borophosphosilicate glass with three B and two P to 14 Si (modelled as Si28B6P4O75), one CO molecule, at one cell's lowest site, centred 3.05 Å from the nearest atom of the undisturbed glass, closest contact C to B 2.91 Å by rev-vdW-DF2 on r²SCAN+rVV10 geometries (remark: not checked against measurements; the glass is a bond-switching model) -> E_sol (vs. free gas, < 0 if bound) -0.25 eV
dissociation of BH2N(C(CH3)(NCH3))(CH3)* into BHN(C(CH3)(NCH3))(CH3)* and H* on Ru(10-15) by optB88-vdW//rev-vdW-DF2 (remark: the same calculation in rev-vdW-DF2 missed its lab check) -> ETS − EIS, with the adsorbed reactant as initial state 0.18 eV, transition-state energy referenced to the vapor-phase reactant -3.24 eV
magnesium monoxide (MgO), Mn-on-Mg substitution (Mn_{Mg}), in its lowest form at each charge by DD-r²SCAN (remark: the supercell may bias an open shell's anisotropy; not checked against measurements) -> min. slope of formation energy vs. (001) biaxial tensile strain across orientational variants of the defect, q = +1, EF = VBM -41 meV/%, largest (most positive) strain derivative of the formation energy among defect orientations, (001) biaxial tension, charge state +1, Fermi level at the valence band maximum 52 meV/%, lowest slope of formation energy vs. tensile strain among defect orientations, uniaxial stress along [110], charge +1, Fermi level at the valence band maximum -19 meV/%, formation energy change per unit tensile strain under [110] uniaxial stress, highest value over orientations, q = +1, EF at the valence band maximum 24 meV/%
a-In-Ga-Zn-O (In:Ga:Zn = 4:1:1) containing an Cl_i defect, at a site where it rests at charge -1 as a chloride ion, with Cl bonded to In at 2.61 Å, In at 2.65 Å, In at 2.91 Å, In at 2.92 Å, Fermi level at the conduction band minimum, against ½Cl2 by DD-PBE0 (remark: a learned potential made the glass; not checked against measurements; one site in one model; includes a lasting rearrangement of the glass) -> E_f (q = -1) -0.44 eV
Si dangling bond (backed by three Si) with added F near the interface of SiO2 on Si(001) (model 3), 0.9 Å into the Si from interface 2 by DFT-HSE06 (remark: one site in one model; shallow levels aren't counted; a lower structure may be missing) -> stable charge q for EV ≤ EF ≤ EC of Si 0.00 e
α-Al2O3 (R-3c), Mg on Al's site, in its lowest form at each charge by DFT-r2SCAN (remark: not checked against measurements) -> relaxation volume at charge -1, Fermi level at the top of the valence band 4.5 Å³, ΔV_rel (q = -1, EF = EC) -3.5 Å³, gradient of formation energy against tensile biaxial strain, (001) plane, charge -1, p-type limit (EF at VBM) -205 meV/%, formation energy change per unit tensile strain under [100] uniaxial stress, q = -1, EF at the valence band maximum -72 meV/%
copper (Cu), Cu vacancy (V_{Cu}) diffusion, path: a nearest-neighbour hop by RPBE (remark: the same calculation in PBEsol missed its lab check) -> migration volume (positive if pressure raises the barrier) 1.9 Å³, strain derivative of the migration barrier for biaxial strain in the (111) plane (tensile positive), minimum over orientations -22 meV/%, rate of change of the diffusion barrier with equibiaxial tensile strain in the (111) plane, highest value over orientations -16 meV/%, minimum strain derivative of the migration barrier over orientations, uniaxial stress along [100] (tensile strain positive) -51 meV/%, upper limit over orientations of the slope of hopping barrier versus tensile strain, uniaxial loading along [100] 22 meV/%
Zn5Ca (P6/mmm, hexagonal) by DFT-r2SCAN (remark: not checked against measurements) -> total Fermi surface area, summed over both spins 25.5 Å⁻², average Fermi velocity 9.72 ×10⁵ m/s, g(EF), electronic density of states per atom at the Fermi level 0.307 states/(eV atom)
180° polarization domain wall on (21-30) in wurtzite-structure GaN, an IDB* with a kink every 2½ cells, whose step moves those kinks, at +4% biaxial strain across the polar axis by r²SCAN+rVV10 (remark: not checked against measurements; small changes of the gap are unreliable) -> computed band gap Eg (of a single domain, on the supercell's k-mesh) 1.8 eV, computed band gap Eg (with the walls, on the supercell's k-mesh) 1.8 eV, VBM shift relative to a single domain 0.03 eV, ΔEc relative to a single domain 0.00 eV
wurtzite-type AlN with calcium substituted on 16.7% and silicon on 16.7% of the cation sites, (0001) film at -3% biaxial strain, one quasi-random Al32Ca8Si8N48 cell by DFT-PBEsol (remark: the same calculation in r2SCAN+rVV10 missed its lab check) -> in-plane optical dielectric constant (perpendicular to c) 4.86, high-frequency dielectric constant parallel to the c axis 5.09
decomposition of chemisorbed or physisorbed CH3CCHCCH2 to surface-bound CH3CCHCCH and H on Al/Ir-terminated IrAl(110) by harmonic transition-state theory on rev-vdW-DF2 (remark: this method missed its lab check on barriers) -> log10 of the forward rate constant in s⁻¹ at 200 °C 9.0, log10 of the forward rate constant in s⁻¹ at 300 °C 9.7, log10 of the forward rate constant in s⁻¹ at 400 °C 10.2, log10 of the reverse reaction rate per site in s⁻¹ at unit coverages and 300 °C 4.6
HF-mediated In–O bond scission in the In2O3 model cluster InF2(H2O)-OIn(OH)2(H2O) in water, 3 further explicit waters, etchant at 1 mol/L, a path on which the metal first binds the new group by PBE0-D3(BJ)/SMD//B3LYP-D4 (remark: this method missed its lab check; the metal has fewer neighbors than in many solids, so may react far more easily than its film; the metal may hold too few waters; ωB97M-V's barriers on metals are below measured ones; forms with a further bridge, which can be much lower, were left out) -> effective activation Gibbs energy at 25 °C (maximum rise above the lowest preceding minimum, reactants included) 42.8 kJ/mol, log10(k_Eyring/s⁻¹) per bond at 25 °C with 1 mol/L etchant 5.3
alpha-quartz SiO2 (P3221), C on O's site next to Mg on Si's site, charge 0, spin 1, about C1 symmetry, nucleus: Si with 3 O at 1.62 Å and 1 C at 1.84 Å, 1.84 Å from the atom with the most spin by DD-PBE0 on HSE06 geometries (remark: the ground state is unsure; the isotropic part lacks core polarization) -> isotropic hyperfine interaction with the ²⁹Si nucleus -13.4 MHz, b(²⁹Si) (A∥ = a + 2b) -3.48 MHz
TiN(001)/monoclinic HfO2(010)/TiN(001) capacitor, N atom (bonded to 5 Ti at 2.09 to 2.15 Å and 1 La at 2.84 Å; bonded to the added La; in the electrode's outer plane) at La on Hf's site (2.8 Å into the monoclinic HfO2(010) from the electrode's outer plane) in a stack by LAK ΔSCF on r²SCAN geometries (remark: atoms' shifts narrowly missed their lab check; one small model of the interface; the stack has a lower, rebuilt form) -> N 1s core-level shift relative to the same atom in the defect-free structure -0.03 eV
SiClN(C(CH3)(NCH(CH3)2))(CH(CH3)2)* on NiSi2(111) (Si termination) by rev-vdW-DF2 -> q_Bader(ads) -0.25 e, change in work function due to adsorption of one adsorbate per 1.54 nm² -1.13 eV, highest harmonic vibrational frequency of the adsorbate 3102 cm-1
amorphous Ta2O5 with 4.7 OH per nm², reaction BuPO3H2 → PC4H10O3* + H* (BuPO3H2 = butylphosphonic acid), 1.27 nm² cell, gas at 10 Pa by transition-state theory on optB88-vdW//r²SCAN+rVV10 (remark: r2SCAN+rVV10 missed its lab check on sticking probabilities; a higher saddle may lie on the way; no saddle was found; one patch of a glass that a learned potential made; the product can fall back, so it assumes a further step that takes 1 s; the slab has a lower form) -> log10 of the net rate per site in s⁻¹ at 150 °C, ignoring competing reactions 4.3, log10 of the net rate per site in s⁻¹ at 250 °C, ignoring competing reactions 4.3, log10 of the net rate per site in s⁻¹ at 350 °C, ignoring competing reactions 3.9, log10 of the net rate per site in s⁻¹ at 450 °C, ignoring competing reactions 1.3
freestanding (110)-oriented nonpolar Pbcn ZrO2 thin film with a thickness of 4 cation layers, indexed on a 5.0 × 5.6 × 5.2 Å cell, with 3 H2O taken up on each face per 39 Å² cell by r²SCAN+rVV10 (remark: this method missed its lab check; the Pbcn crystal isn't quite a minimum; it may have no barrier to the lower form; only metastable) -> surface formation energy (mean of both faces, relative to the crystal and free H2O at 0 K) -0.3 J/m^2, ΔE_ads per H2O vs. the bare slab (exothermic if negative) -1.603 eV
the aqueous cleavage of the Zr-O bond of ZrF3-OZr(OH)3 (a cluster model of ZrO2) by OH⁻, 3 further explicit waters, etchant at 1 mol/L, hydrolysis by r²SCAN-D4/SMD//B3LYP-D4 (remark: this method missed its lab check; includes the metal's uptake of water; the metal may hold too few waters; forms with a further bridge, which can be much lower, were left out) -> relative Gibbs energy of the pre-reactive complex (25 °C, separated reactants as zero) -133.8 kJ/mol, G(TS) − ΣG(isolated reactants) for Zr–O bond cleavage at 25 °C -75.5 kJ/mol, Gibbs free energy of the product complex relative to the separated reactants at 25 °C -117.2 kJ/mol
hydroxylated wurtzite ZnO(0001), with 5.6 bridging OH per nm², reaction O-ZnEt* → O-ZnH* + CH2=CH2 (β-hydride elimination; following O-H* + ZnEt2 → O-ZnEt* + C2H6; the grafted Zn is bonded to one O and one OH of the surface), 1.08 nm² cell by HSE06-D3(BJ)//r²SCAN+rVV10 (remark: not checked against measurements; the polar slab has an unscreened field) -> overall reaction energy, products separated 1.55 eV, best-site reaction energy, products separated 1.35 eV, reaction energy to the adsorbed products, before desorption 1.17 eV, ΔE_des of the gaseous product 0.38 eV
layered hexagonal polymorph of AlN (kept unbuckled) containing 8.33% magnesium in its cation sublattice and 8.33% oxygen in its anion sublattice, stress-free, one quasi-random Al44Mg4N44O4 cell by r²SCAN+rVV10 (remark: not checked against measurements) -> energy relative to the wurtzite phase 179.3 meV per formula unit
reaction CH2CHO(g) → CHCHO(g) + H(g), parent molecule: vinoxy radical by r²SCAN-D4//ωB97X-D3(BJ) (remark: not checked against measurements; a species has a lower, rearranged form) -> energy required to break the bond at T = 0 K 4.54 eV
wurtzite beryllium monoxide (P63mc, hexagonal), O vacancy complexed with a F-on-O substitution (V_{O}–F_{O}), charge +1, atom: F with 4 Be at 1.75 to 2.09 Å, part of the defect by HSE06 ΔSCF on r²SCAN geometries (remark: such values missed their lab check, which had only other elements) -> F 1s core-level shift with respect to F_O in the +1 charge state -0.28 eV
the gas-phase reaction PCl2(OSiMe3) → PCl2 + OSiMe3 by a collision-limit estimate on ωB97M-V//PBE0-D3(BJ) (remark: not checked against measurements) -> maximum possible log10 k∞ at 200 °C, k∞ in s⁻¹ -28.1, maximum possible log10 k∞ at 300 °C, k∞ in s⁻¹ -19.7, maximum possible log10 k∞ at 400 °C, k∞ in s⁻¹ -13.9
gaseous Ir(hfac)(C2H4)⁺, doublet, cation of: (ethylene)(hexafluoroacetylacetonato)iridium by ωB97X-D3(BJ) -> zero-point energy correction 3.368 eV
gas-phase dissociative ionization e⁻ + ZnCl2(SMe2) → ZnCl(SMe2) + Cl⁺ + 2 e⁻ by ωB97M-V//ωB97X-D3(BJ) (remark: not checked against measurements) -> 0 K thermochemical limit for the reaction 17.59 eV
a Ga vacancy near the interface of amorphous Al2O3 on amorphous InGa3Zn2O8, 2.2 Å into the amorphous InGa3Zn2O8 from interface 1 by TASK (remark: one site in one model; shallow levels aren't counted; the defect moves or rebonds away from this site; includes a wider rearrangement of the stack) -> stable charge state at the VBM of amorphous InGa3Zn2O8 1 e, stable charge state at the CBM of amorphous InGa3Zn2O8 -3 e
trisilicon tetranitride (Si3N4), recoiling N atom, β-Si3N4 structure, off the threefold axes, bonded to 3 Si, 182-atom cell at 0 K, kicked along [-0.17 0.03 0.14 1], 56° from pointing at a bonded neighbour, on a line that passes 1.4 Å from the Si atom 1.0 Å ahead by r²SCAN molecular dynamics (remark: not checked against measurements) -> displacement threshold Td for residual damage of any type 19.7 eV, threshold displacement energy for Frenkel pair formation (not necessarily involving the struck atom) 19.7 eV
OH/H-terminated Si(100)-(2×1) (one of each per dimer, all OH on the same side of the dimer row), surface Si atom (bonded to 3 Si, and to N of the adsorbate; 2.8 Å below the adsorbate-free surface's top heavy atom) beside reacted NF3 (split into N (on Si) and 3 × F (on Si)), coverage 0.85 per nm² by r²SCAN on r²SCAN+rVV10 geometries (remark: other products may be lower) -> Bader effective charge of silicon in the ground state 0.80 e, final-state partial charge on Si from Bader analysis, including the charge of the core hole -0.41 e
cyclo[CCH(O)CHCHCHCH2]_ad + O_ad → cyclo[CCH(O)CHCHCHCH]_ad + OH_ad on the (211) surface of Rh by optB88-vdW//rev-vdW-DF2 (remark: the same calculation in rev-vdW-DF2 missed its lab check) -> energy barrier measured from the isolated adsorbed reactants 1.42 eV
Si3Ge (P-4m2) with In on 0.694% of the Si sites (2.5×10²⁰ cm⁻³), ordered alloy, periodic array of neutral dopants, site beside 2 Si and 2 Ge, at the undoped r2SCAN lattice, site symmetry mm2, no spin-orbit coupling by TASK on r²SCAN geometries (remark: the same calculation in HSE06 missed its lab check; another form is close in energy, and other methods may prefer it) -> m*_opt (holes) 0.303 m_e, plasma energy Ep without background dielectric screening 1.07 eV
nitrogen–chromium neutral-atom pair in isolation, lowest electronic state found, relative to the separate atoms by scalar-relativistic r²SCAN (remark: not checked against measurements) -> potential energy of interaction with the atoms 1.4 Å apart -3.049 eV
gaseous Ni(NMe2), name: (dimethylamido)nickel by ωB97M-V without VV10//ωB97X-D3(BJ) -> permanent dipole moment 2.26 D